We ran DFT-HSE06 on Ti3Ta2NbMn3Ru3 [No. 35] and found that its density of states within about 0.4 eV of the Fermi energy is 0.184 states/eV per atom and its excess enthalpy over a mechanical mixture of P4mm TiNbMnRu and P4mm TiTaMnRu is 0.28 meV per atom.